Simulation summary

Within r2SCAN+rVV10 shifted to the HSE06 gap, the rubidium thallium neptunium selenide Rb3TlNp2Se6 in C2/m, no. 12 is found to have a theoretical absorption edge offset above Eg of 0.21 eV, a direct absorption onset at α = 10 μm⁻¹ of 2.60 eV, a coefficient of direct absorption for 589 nm light of 6.7 per μm and an ideal solar cell efficiency for a 0.5 μm thick absorber with direct absorption only of 26.5 %.
the aluminum telluride Al2Te5 in Cmc21, no. 36 was studied in r2SCAN+rVV10 shifted to the HSE06 gap, where its theoretical absorption edge offset above Eg equals 0.20 eV, its direct absorption onset at α = 10 μm⁻¹ equals 1.85 eV and its ideal solar cell efficiency for a 0.5 μm thick absorber with direct absorption only equals 24.1 %.
Within r2SCAN shifted to the HSE06 gap, Tl2PbPu3O12 in C2 is found to have a theoretical absorption edge offset above Eg of 0.01 eV, a direct absorption onset at α = 10 μm⁻¹ of 2.51 eV, a coefficient of direct absorption for 589 nm light of 0.00 per μm and an ideal solar cell efficiency for a 0.5 μm thick absorber with direct absorption only of 12.4 %.
Within r2SCAN shifted to the HSE06 gap+SOC, the calcium bismuth aluminum oxide CaBiAlO4 in Cmcm, no. 63 is found to have a theoretical absorption edge offset above Eg of 0.49 eV, a direct absorption onset at α = 10 μm⁻¹ of 3.16 eV, a coefficient of direct absorption for 589 nm light of 0.00 per μm and an ideal solar cell efficiency for a 0.5 μm thick absorber with direct absorption only of 4.9 %.